Computed values

- fluorite-type SrCl2 (space group #225): PBEsol static dielectric constant 8; vs experiment: static permittivity 9.19 (298 K)
- Cs2LiScCl6 (space group P-3m1): PBEsol static dielectric constant 9
- Li2AcGaSe3S (space group #8): PBEsol enthalpy of formation -1.4 eV atom⁻¹
- IrPdCuGa (space group F-43m): SOGGA electronic density of states near the Fermi level (within about 0.2 eV) 0.357 states/eV per atom, average Fermi velocity 5.589 10⁵ m/s, Hill shear modulus 76.64 GPa, Young's modulus (Voigt–Reuss–Hill average) 206.8 GPa, C11 278.8 GPa, C12 203.8 GPa
- HfZrMoCu (space group #99): HSE06 (remark: without LO-TO splitting) top zone-centre optical mode 222 1/cm
- CsAgCdO2 (space group #12): r2SCAN+D3(BJ)-ATM theoretical energy gap 0.4 eV
- Li7TaO6 (space group #146), -0.75% equibiaxial strain in (11-20): r2SCAN static dielectric constant 12
- ordered GaP0.2As0.8 (space group #119), -1.6% equibiaxial strain in (001): HSE06 volume per atom 22 Å³ per atom
- HgO2 (space group #205), 10 GPa: HSE06 (remark: doubtful) theoretical minimum direct energy gap 1.109 eV
- ordered Sn0.5Ge0.5Te (space group #6): PET-MAD-S 1.6 (machine-learned potential) volume per atom 31 Å³ per atom
- Ga4Al2N3As3 (space group #115): HSE06 (remark: doubtful: it includes the strain energy of another functional's geometry) enthalpy of formation -0.3 eV atom⁻¹
- PS2 (space group #12): HSE06+D3(BJ) (remark: without LO-TO splitting) top zone-centre optical mode 538 1/cm
- MgBi2Te4 (space group #166): SevenNet-l3i5+D3(BJ) (machine-learned potential) enthalpy of formation -0.4 eV atom⁻¹
- InGa2BP4 (space group #160), +0.5% equibiaxial strain in (0001): GFN1-xTB (tight binding) lowest ω_opt(Γ) (< 0 if imaginary) 44.23 1/cm
- AgLa2Y (space group #123): PBEsol D_calc 6.847 g/cm3, average nearest-neighbor distance 3.349 Å, lattice parameter a 5.616 Å, c 3.649 Å, average Ag-site bond length (14 nearest neighbors) 3.569 Å
- Pd2Ni4AgAuSn4 (space group #71): HSE12s volume per atom 18 Å³ per atom
- In5Al2Sb3As4 (space group #160): PET-OMAD-S (machine-learned potential) (remark: without LO-TO splitting) top zone-centre optical mode 345 1/cm
- BaSrCd4In2Ga2 (space group #38): LDA theoretical energy gap 0.0 eV
- CsKRb2Li4Te4 (space group I4mm), +0.75% biaxial strain in the (001) plane: PBEsol+D3(BJ) theoretical minimum direct energy gap 2.213 eV
- K2TaBiO6 (space group #225): HSE06 enthalpy of formation -1.9 eV atom⁻¹
- RbScGeCl6 (space group #149), -2.25% biaxial strain in (10-10), no Poisson relaxation: r2SCAN+rVV10 strain-induced change in total energy 3.890 meV per atom, average of the two in-plane principal stresses (tension taken as positive) -0.961 GPa
- MoSi2-type Ti2Pd, -1.5% equibiaxial strain in (110): r2SCAN (remark: without LO-TO splitting) top zone-centre optical mode 327 1/cm
- Cu2CoCrO4 (space group #12), -2.4% equibiaxial strain in (001): PET-OMat-S (machine-learned potential) largest normal-mode wavenumber at the simulation cell's Brillouin-zone center 718.4 1/cm, strain-induced change in total energy 8.832 meV per atom, average of the two in-plane principal stresses (tension taken as positive) -5.699 GPa
- YCuIn5 (space group #123): LAK (remark: doubtful: it includes the strain energy of another functional's geometry) enthalpy of formation -0.3 eV atom⁻¹
- TiPtAu (space group P4/nmm): PBEsol lowest ω_opt(Γ) (< 0 if imaginary) 66.83 1/cm
- NiFe5 (space group #10): PBEsol (remark: doubtful) longitudinal acoustic velocity (polycrystalline average) 6.636 km/s, polycrystalline shear wave velocity 3.906 km/s, Debye temperature from elastic wave velocities 592.0 K
- W2Ru3Pt3 (space group P-6m2): r2SCAN enthalpy of formation -0.2 eV atom⁻¹
- Al3As2Sb (space group #119), 6 GPa: HSE06 theoretical energy gap 1.6 eV
- InAlPSb (space group #25), at the lattice parameters of InGaPSb: HSE06 theoretical energy gap 0.9 eV
- ordered Si0.125Ge0.875 (space group #121): PET-OMat-S (machine-learned potential) average lattice thermal conductivity at 300 K 35.48 W/m-K, κL perpendicular to c at 300 K 36.46 W/m-K, c-axis component of the lattice thermal conductivity tensor at 300 K 33.53 W/m-K, mean κ_lat of the monoisotopic crystal at T = 300 K 39.44 W/m-K
- BaPtZn2Sn (space group #107): HSE06 electronic density of states near the Fermi level (within about 0.2 eV) 0.384 states/eV per atom
- ordered Sn0.25Si0.25Ge0.5 (space group #160), +1.5% equibiaxial strain in (0001): SevenNet-l3i5 (machine-learned potential) strain-induced change in total energy 3.795 meV per atom, average of the two in-plane principal stresses (tension taken as positive) 1.570 GPa